GaZr5S8 [C2/m]
functional: r2SCAN
ε<sub>2</sub> at 3 eV excluding the intraband (Drude) term: 6.2
ε<sub>2</sub> at 5 eV excluding the intraband (Drude) term: 6.6

CuNiCoGe [F-43m]
functional: r2SCAN
ε<sub>2</sub> at 3 eV excluding the intraband (Drude) term: 9.2
ε<sub>2</sub> at 5 eV excluding the intraband (Drude) term: 8.5

Sn<sub>2</sub>Ag<sub>3</sub>Ba [C2/m]
functional: r2SCAN
ε<sub>2</sub> at 3 eV excluding the intraband (Drude) term: 11
ε<sub>2</sub> at 5 eV excluding the intraband (Drude) term: 5.3

PdWB [Cmcm]
functional: r2SCAN
ε<sub>2</sub> at 3 eV excluding the intraband (Drude) term: 17
ε<sub>2</sub> at 5 eV excluding the intraband (Drude) term: 8.1

La<sub>6</sub>SiAs<sub>2</sub>S<sub>3</sub> [C2/m]
functional: r²SCAN+rVV10
ε<sub>2</sub> at 0.5 eV excluding the intraband (Drude) term: 2.8
ε<sub>2</sub> at 0.75 eV excluding the intraband (Drude) term: 2.0
ε<sub>2</sub> at 1 eV excluding the intraband (Drude) term: 2.4
ε<sub>2</sub> at 1.25 eV excluding the intraband (Drude) term: 4.6
ε<sub>2</sub> at 1.5 eV excluding the intraband (Drude) term: 5.1
ε<sub>2</sub> at 2 eV excluding the intraband (Drude) term: 4.3

LaRuGe2 [Pnma]
functional: r2SCAN
ε<sub>2</sub> at 0.5 eV excluding the intraband (Drude) term: 44
ε<sub>2</sub> at 0.75 eV excluding the intraband (Drude) term: 44
ε<sub>2</sub> at 1 eV excluding the intraband (Drude) term: 41
ε<sub>2</sub> at 1.25 eV excluding the intraband (Drude) term: 28
ε<sub>2</sub> at 1.5 eV excluding the intraband (Drude) term: 23
ε<sub>2</sub> at 2 eV excluding the intraband (Drude) term: 18

GaVFe<sub>2</sub> [Fm-3m]
functional: r2SCAN
ε<sub>2</sub> at 0.5 eV excluding the intraband (Drude) term: 60
ε<sub>2</sub> at 0.75 eV excluding the intraband (Drude) term: 40
ε<sub>2</sub> at 1 eV excluding the intraband (Drude) term: 31
ε<sub>2</sub> at 1.25 eV excluding the intraband (Drude) term: 31
ε<sub>2</sub> at 1.5 eV excluding the intraband (Drude) term: 30
ε<sub>2</sub> at 2 eV excluding the intraband (Drude) term: 21

RhMgSr [I4/mmm]
functional: r2SCAN
ε<sub>2</sub> at 3 eV excluding the intraband (Drude) term: 8.9
ε<sub>2</sub> at 5 eV excluding the intraband (Drude) term: 2.5

dhcp Y [P63/mmc]
functional: r2SCAN
ε<sub>2</sub> at 0.5 eV excluding the intraband (Drude) term: 46
ε<sub>2</sub> at 0.75 eV excluding the intraband (Drude) term: 30
ε<sub>2</sub> at 1 eV excluding the intraband (Drude) term: 28
ε<sub>2</sub> at 1.25 eV excluding the intraband (Drude) term: 24
ε<sub>2</sub> at 1.5 eV excluding the intraband (Drude) term: 22
ε<sub>2</sub> at 2 eV excluding the intraband (Drude) term: 16

In<sub>2</sub>Mg<sub>2</sub>Ca<sub>2</sub>Sr [R-3m]
functional: r2SCAN
ε<sub>2</sub> at 3 eV excluding the intraband (Drude) term: 10
ε<sub>2</sub> at 5 eV excluding the intraband (Drude) term: 3.3

La<sub>2</sub>SbN [P4/nmm]
functional: r²SCAN+rVV10
ε<sub>2</sub> at 0.5 eV excluding the intraband (Drude) term: 5.1
ε<sub>2</sub> at 0.75 eV excluding the intraband (Drude) term: 4.8
ε<sub>2</sub> at 1 eV excluding the intraband (Drude) term: 4.1
ε<sub>2</sub> at 1.25 eV excluding the intraband (Drude) term: 4.4
ε<sub>2</sub> at 1.5 eV excluding the intraband (Drude) term: 5.2
ε<sub>2</sub> at 2 eV excluding the intraband (Drude) term: 6.7

Zn<sub>8</sub>MgSr<sub>3</sub> [R3m]
functional: r2SCAN
ε<sub>2</sub> at 0.5 eV excluding the intraband (Drude) term: 131
ε<sub>2</sub> at 0.75 eV excluding the intraband (Drude) term: 68
ε<sub>2</sub> at 1 eV excluding the intraband (Drude) term: 47
ε<sub>2</sub> at 1.25 eV excluding the intraband (Drude) term: 36
ε<sub>2</sub> at 1.5 eV excluding the intraband (Drude) term: 29
ε<sub>2</sub> at 2 eV excluding the intraband (Drude) term: 18

Mo<sub>4</sub>W<sub>3</sub>V<sub>4</sub> [I4/mmm]
functional: r2SCAN
ε<sub>2</sub> at 0.5 eV excluding the intraband (Drude) term: 82
ε<sub>2</sub> at 0.75 eV excluding the intraband (Drude) term: 43
ε<sub>2</sub> at 1 eV excluding the intraband (Drude) term: 39
ε<sub>2</sub> at 1.25 eV excluding the intraband (Drude) term: 37
ε<sub>2</sub> at 1.5 eV excluding the intraband (Drude) term: 32
ε<sub>2</sub> at 2 eV excluding the intraband (Drude) term: 26

AlCuCaSr [R3m]
functional: r²SCAN+rVV10
ε<sub>2</sub> at 0.5 eV excluding the intraband (Drude) term: 61
ε<sub>2</sub> at 0.75 eV excluding the intraband (Drude) term: 39
ε<sub>2</sub> at 1 eV excluding the intraband (Drude) term: 24
ε<sub>2</sub> at 1.25 eV excluding the intraband (Drude) term: 17
ε<sub>2</sub> at 1.5 eV excluding the intraband (Drude) term: 12
ε<sub>2</sub> at 2 eV excluding the intraband (Drude) term: 6.2

Bi<sub>6</sub>PdIr [R-3]
functional: r²SCAN+rVV10
ε<sub>2</sub> at 0.5 eV excluding the intraband (Drude) term: 116
ε<sub>2</sub> at 0.75 eV excluding the intraband (Drude) term: 92
ε<sub>2</sub> at 1 eV excluding the intraband (Drude) term: 72
ε<sub>2</sub> at 1.25 eV excluding the intraband (Drude) term: 49
ε<sub>2</sub> at 1.5 eV excluding the intraband (Drude) term: 41
ε<sub>2</sub> at 2 eV excluding the intraband (Drude) term: 23

Sn<sub>4</sub>PtPdLa<sub>2</sub> [Pm]
functional: r2SCAN
ε<sub>2</sub> at 0.5 eV excluding the intraband (Drude) term: 42
ε<sub>2</sub> at 0.75 eV excluding the intraband (Drude) term: 29
ε<sub>2</sub> at 1 eV excluding the intraband (Drude) term: 18
ε<sub>2</sub> at 1.25 eV excluding the intraband (Drude) term: 16
ε<sub>2</sub> at 1.5 eV excluding the intraband (Drude) term: 19
ε<sub>2</sub> at 2 eV excluding the intraband (Drude) term: 19